DFT results

Formula & Space group & System & Theory & Remark & Result \\
\hline
Ca$_4$As$_2$ClI & No. 166 & - & r²SCAN & - & hole effective mass (harmonic mean over directions) 0.657 m_e \\
montroydite (HgO) & - & uniaxial [010] strain of -0.8% & rev-vdW-DF2 & - & hole effective mass (harmonic mean over directions) 1.272 m_e; median energy of optical transitions 4.925 eV; energy relative to the unstrained structure 0.231 meV per atom; uniaxial stress (tension positive) -0.343 GPa \\
SrCa2WN4 & Pmn21 & - & vdW-DF2 & doubtful & hole effective mass (harmonic mean over directions) 1.956 m_e \\
Ti$_3$Ca$_4$O$_{10}$ & No. 139 & - & AM05 & - & hole effective mass (harmonic mean over directions) 1.262 m_e \\
TaYZnSrO$_6$ & No. 216 & - & GGA-PBEsol & doubtful & hole effective mass (harmonic mean over directions) 0.694 m_e \\
ordered Ga$_{0.8}$Al$_{0.2}$As & No. 82 & +1.5% (001) biaxial strain, out-of-plane dimension fixed & LDA & - & hole effective mass (harmonic mean over directions) 0.087 m_e; energy relative to the unstrained structure 5.095 meV per atom; avg. in-plane stress (+ = tension) 2.382 GPa \\
ordered Al$_{0.5}$Ga$_{0.5}$Te & No. 8 & +1.5% isotropic strain within the (001) plane & LDA & - & hole effective mass (harmonic mean over directions) 0.229 m_e \\
Ga$_2$B$_2$N$_3$As & No. 44 & - & rev-vdW-DF2 & doubtful & hole effective mass (harmonic mean over directions) 0.630 m_e \\
C$_2$H$_8$CoN$_2$O$_4$Te$_2$ & No. 14 & external pressure of 8 GPa & r2SCAN+rVV10 & doubtful & hole effective mass (harmonic mean over directions) 0.615 m_e \\
Al3GaSe6 & Cm & - & MGGAC & - & hole effective mass (harmonic mean over directions) 0.673 m_e \\
Li$_3$AsO$_4$ & No. 218 & - & GGA-PBEsol & - & hole effective mass (harmonic mean over directions) 1.729 m_e; median energy of optical transitions 9.618 eV \\
tetragonal CsAuBr3 perovskite & I4/mmm & - & r²SCAN & - & hole effective mass (harmonic mean over directions) 0.193 m_e \\